Formula & Space group & System & Method & Remark & Result \\
\hline
Ta7VC8 & P-1 & - & v2-sregTM & - & N(E) within ~0.4 eV of E_F 0.351 states/eV per atom \\
monoclinic Ba2SiO4(0 1 0) & P21/m & 14.2 Å film & DFT-PBEsol & - & electron affinity (EA) 1.67 eV \\
hexagonal AgPdZr(10-10) & P63/mmc & 12.3 Å film & HSE12s & doubtful: it includes the strain energy of another functional's geometry & surface formation energy 1.85 J/m² \\
trigonal ThNa2As2 & P-3m1 & - & HISS & - & calculated band gap 1.95 eV \\